Within HSEsol, Ba₄In₂Te₂S₅ in P4/mbm is found to have a static dielectric constant of 13.6.
SrAg₂GeS₄ in I222 was studied in DFT (r2SCAN), where its static dielectric constant equals 13.1.